Crystal  Symmetry  Functional  Mixing enthalpy with respect to P2/m FeAsP and P2/m FeAsSb [meV per atom]
Fe4As4Sb3P  Cm, #8  MS0  -0.897